Simulation summary

Calculations on Zn7S3Se4 [Imm2, No. 44] with DFT (r2SCAN) yield a theoretical bandgap of 1.98 eV.

Calculations on SmAgPb [P63mc, No. 186] with rMS-RPBEl (remark: doubtful) yield a density of states N(E) averaged over approximately E_F ± 0.2 eV of 2.743 states/eV per atom.

Calculations on LaRu2In2B [P4/mmm, No. 123] with r2SCAN+SOC yield a density of states N(E) averaged over approximately E_F ± 0.2 eV of 0.336 states/eV per atom.

Calculations on Ca2LiGa3Al4 [P-4m2, No. 115] (same cell size and shape as Ca2CuGa3Al4) with hybrid DFT (HSE06) yield an elastic constant C33 of 146.0 GPa, an elastic constant C44 of 47.41 GPa, a Hill-averaged Poisson ratio of 0.219, a polycrystalline longitudinal elastic wave velocity v_l of 6.000 km/s, an isotropic aggregate V_S of 3.598 km/s and a θ_D from elastic constants of 440.0 K.

Calculations on In2Al5P6As [R3m, No. 160] with DFT (r2SCAN) yield an electron band mass of 0.34 m₀.

Calculations on AgAl4 [R-3m, No. 166] (-3.6% uniaxial strain parallel to [1-100]) with PET-OMat-S (machine-learned potential) yield a strain energy per atom of 4.780 meV atom⁻¹ and a uniaxial stress (+ tensile, − compressive) of -2.621 GPa.

With r2SCAN+D3(BJ), we obtain for C7H5AtO2 [P21, No. 4] an electron band mass of 4.01 m₀.

Calculations on NiAuPd3In [P-6m2] with PBEsol+DMFT yield a largest paramagnetic-state d-shell local moment at long times of 0.358 μB, a largest instantaneous d-shell moment m_inst of 1.008 μB and a quasiparticle mass renormalisation of 1.629.

With hybrid DFT (HSE06), we obtain for W2N3I3 [Pm, No. 6] (remark: doubtful: it includes the strain energy of another functional's geometry) an E_f of 0.03 eV/atom.

Calculations on Nb3Al2Mo4 [P-3m1] (-4.5% uniaxial strain along [1-100]) with hybrid DFT (HSE06) yield a theoretical bandgap of 0.00 eV.

With DFT (LDA), we obtain for FePdS2 [P-6m2] (-2% uniaxial strain along [0001]) a magnetic moment per atom of 0.00 μB/atom.

Calculations on V2MoSn [Ama2, No. 40] (+0.75% (010) biaxial strain) with DFT (r2SCAN) yield a distance from tin to the furthest atom in its first coordination sphere of 2.841 Å and a strain perpendicular to the (010) plane of -0.714 %.

With r2SCAN+SOC, we obtain for Sc3Pd2GaSn3 [P-6] a volume per atom of 20.1 Å³ per atom.

Calculations on C5H10F6N2O4S2 [P21/c, No. 14] with r2SCAN-L (remark: doubtful: it includes the strain energy of another functional's geometry) yield an E_f of -0.75 eV/atom.

With DFT (PBEsol), we obtain for NiGe [F-43m] a density of states N(E) averaged over approximately E_F ± 0.2 eV of 0.525 states/eV per atom, a ⟨v_F⟩ of 7.864 10⁵ m/s and a ΔE (vs. P213 phase) of 545.0 meV atom⁻¹.

With DFT (r2SCAN), we obtain for PbZrN2 [R-3m, No. 166] a volume per atom of 14.8 Å³ per atom.

Calculations on Pb3SrTa2O9 [P-3m1, No. 164] with MS1 (remark: doubtful) yield a hole eff. mass (directional harmonic avg.) of 2.538 m₀.

Calculations on AgCu2In5 [Cm] (-2.4% biaxial strain in the (001) plane, other dimensions held) with HSE12 yield a strain energy per atom of 11.26 meV atom⁻¹ and a half-trace of the in-plane stress tensor (compression negative) of -3.869 GPa.

With DFT (r2SCAN), we obtain for MgTi3Ru4 [R-3m, No. 166] (+1% (0001) biaxial strain) a lattice parameter a of 4.393 Å, a lattice constant c of 20.91 Å, a theoretical density of 8.159 g cm⁻³, an average distance from each atom to its closest neighbor of 2.597 Å, a shortest Ru nearest-neighbour distance of 2.533 Å and a distance from ruthenium to the furthest atom in its first coordination sphere of 3.060 Å.

With MACE-MPA-0 (machine-learned potential), we obtain for Sc4NbGa3 [I4/mmm, No. 139] a G_Hill of 42.27 GPa, a VRH Young's modulus of 108.9 GPa, an elastic constant C11 of 142.4 GPa, an elastic constant C12 of 35.39 GPa, an elastic constant C13 of 73.93 GPa and an elastic constant C33 of 120.5 GPa.

With GW (G0W0 from r2SCAN), we obtain for W2Mo2Se3Te5 [Cm, No. 8] (under 2 GPa) a theoretical bandgap of 1.04 eV.

Calculations on Ta3Ti2W3 [Immm, No. 71] with DFT (r2SCAN) yield a volume per atom of 16.8 Å³ per atom.

With DFT (r2SCAN), we obtain for IrPt5 [C2/m, No. 12] (under 16 GPa) a distance from platinum to the furthest atom in its first coordination sphere of 2.773 Å and a volume change of -4.781 %.

Calculations on TiCoNiCu [Pmmm] with DFT (r2SCAN) yield an isotropic aggregate V_S of 3.471 km/s and a θ_D from elastic constants of 509.1 K.

With r2SCAN+D3(BJ), we obtain for C2H2N2S2 [Pbca, No. 61] (under 4.5 GPa) a theoretical density of 2.142 g cm⁻³, an average distance from each atom to its closest neighbor of 1.282 Å, a shortest H nearest-neighbour distance of 1.046 Å, a distance from hydrogen to the furthest atom in its first coordination sphere of 1.079 Å and a volume change of -18.48 %.

With MACE-MPA-0 (machine-learned potential), we obtain for SrNbPO2 [P4/mmm, No. 123] a G_Hill of 50.70 GPa, a VRH Young's modulus of 132.9 GPa, an elastic constant C11 of 221.1 GPa, an elastic constant C12 of 119.6 GPa, an elastic constant C13 of 45.71 GPa and an elastic constant C33 of 201.1 GPa.

With rVV10, we obtain for Sc2Se2Te [R3m, No. 160] a hole eff. mass (directional harmonic avg.) of 0.413 m₀, a G_Hill of 20.53 GPa, a VRH Young's modulus of 51.65 GPa, an elastic constant C11 of 88.29 GPa and an elastic constant C12 of 23.63 GPa.

Measurements on unstrained Hf3N4 (cubic Th3P4 type, I-43d) find a band gap of 1.8 eV (nearly direct; spectroscopy combined with theory, soft X-ray spectroscopy). With GW (G0W0 from PBEsol), we obtain for cubic Hf3N4 [I-43d] (-1.5% biaxial strain in the (110) plane) a theoretical smallest valence-to-conduction band gap at the same k-point of 1.632 eV.

With MGGAC, we obtain for CsO2I [C2/c, No. 15] a theoretical bandgap of 2.36 eV.

With PET-OMat-S (machine-learned potential), we obtain for Nb3W4Mo [P4/mmm] (-3% uniaxial strain along [110]) a volume per atom of 16.7 Å³ per atom.

Calculations on MnCo7 [P-6m2, No. 187] with PBEsol+DMFT yield a largest paramagnetic-state d-shell local moment at long times of 1.503 μB, a largest instantaneous d-shell moment m_inst of 2.515 μB and a quasiparticle mass renormalisation of 1.973.

Calculations on CsCu2P [I41/amd, No. 141] (under 1 GPa) with GLLB-SC yield an electron band mass of 0.51 m₀.